Simulation summary

Mg2Cu3As (R-3m)
functional: SevenNet-0 (machine-learned potential)
formation energy from the elements: -0.17 eV per atom

Cu2CdGeTe4 (I-42m)
functional: PET-OMAD-S (machine-learned potential)
remark: without LO-TO splitting
ω_max(Γ): 218 cm⁻¹